We ran HSE06 on Sr₂CdTeO₆ (010) in C2/m, No. 12 (8.6 Å slab) and found that its IP is 7.05 eV.

When SrBe₂N₂ (100) in I4/mcm, No. 140 (11.2 Å slab) is calculated with SG4, the IP is 4.73 eV.

We ran HSE06 on Ga₂SiS (110) in I-42d, No. 122 (11.7 Å slab) and found that its IP is 5.53 eV.

We ran HSE06 on MgAgCl₃ (11-20) in R-3, No. 148 (13.0 Å slab) and found that its IP is 7.92 eV.

We ran PBEsol on PbSnSSe (11-20) in R3m, No. 160 (8.4 Å slab) (remark: doubtful: the cells may differ in a second way, such as a distortion that only some of them made, so their differences needn't come from the stated change) and found that its IP is 4.38 eV.

We ran r2SCAN on TiSnS₄ (110) in Imma, No. 74 (5.0 Å slab) and found that its IP is 6.27 eV.

We ran HSE06 on the (100) surface of LiNbWO6 in P-421m (7.0 Å film) and found that its IP is 8.85 eV.

When a nanosheet of CuC₄N₂H₄Cl₂ in C2/m, No. 12 (number of layers: 3) is calculated with LDA, the IP is 5.49 eV.

We ran HSEsol on the (10-11) surface of MgZn2N2 in P-3m1 (5.1 Å film) and found that its IP is 4.27 eV.

When SrSbS₂I (110) in P2₁/m, No. 11 (8.4 Å slab) is calculated with SOGGA, the IP is 5.95 eV.

We ran HSE06 on TiGa₂F₈ (010) in C2/m, No. 12 (6.9 Å slab) and found that its IP is 8.39 eV.

When InBNP (010) in Cm, No. 8 (7.5 Å slab) is calculated with vdW-DF2, the IP is 4.98 eV.

When Ga₃NP₂ (100) in I-4m2, No. 119 (3.6 Å slab) is calculated with HSEsol, the IP is 5.61 eV.

We ran HSEsol on the (010) surface of Al5As3Sb2 in Cm (4.2 Å film) and found that its IP is 5.86 eV.

When ordered In₀.₂Al₀.₈As₀.₈Sb₀.₂ (11-20) in R3m, No. 160 (6.2 Å slab) is calculated with SG4, the IP is 5.03 eV.

We ran optB86b-vdW on a slab cut parallel to the (001) plane of Pb₃S₂Br₂ (thickness ≈ 8 Å, indices referred to the ordered cell) and found that its IP is 5.58 eV.

We ran PBEsol on Cs₂GeSeTe (010) in P2₁/m, No. 11 (6.6 Å slab) and found that its IP is 3.57 eV.

We ran PBEsol on TaNb₂O₆ (100) in P4₂/mnm, No. 136 (9.8 Å slab) and found that its IP is 5.03 eV.

We ran PBEsol on NaSr₃Sb₂H (100) in Immm, No. 71 (4.7 Å slab) and found that its IP is 2.57 eV.

We ran r2SCAN+rVV10 on CeCoC₂ (010) in Cc, No. 9 (5.2 Å slab) and found that its IP is 3.25 eV.

When Li₂SnF₆ (001) in P4₂/mnm, No. 136 (18.4 Å slab) is calculated with HSE06, the IP is 10.36 eV.

We ran r2SCAN on MgB₂S₄ (100) in I4/m, No. 87 (13.5 Å slab) and found that its IP is 6.37 eV.

When Hg₃ZrSe₂Br₆ (001) in P2₁/c, No. 14 (20.3 Å slab) is calculated with mBEEF, the IP is 6.56 eV.

We ran r2SCAN+rVV10 on MgNb₂S₄ (001) in Pnnm, No. 58 (5.0 Å slab) and found that its IP is 4.61 eV.

We ran PBEsol on SnTaO₃ (100) in C2, No. 5 (10.3 Å slab) and found that its IP is 5.70 eV.

We ran PBEsol on a nanosheet of CeH₂P₂O₆ in P-3m1, No. 164 (number of layers: 3) and found that its IP is 6.63 eV.

When NaInSe₂ (11-20) in R-3m, No. 166 (4.0 Å slab) is calculated with PBE0@PBE, the IP is 6.53 eV.

We ran WC on RbLaS₂ (11-20) in R-3m, No. 166 (4.3 Å slab) and found that its IP is 4.34 eV.

We ran N12 on TlPO₃ (001) in P2₁/c, No. 14 (18.1 Å slab) and found that its IP is 6.43 eV.

When ordered Rb₀.₅Li₀.₅Br (100) in Immm, No. 71 (10.7 Å slab) is calculated with PBEsol+D3, the IP is 5.89 eV.

When Ba₂Au₂Sn (010) in Immm, No. 71 (6.4 Å slab) is calculated with r2SCAN+SOC, the IP is 2.99 eV.

We ran r2SCAN on the (11-20) surface of ScCuSe2 in P3m1 (11.7 Å film) and found that its IP is 5.03 eV.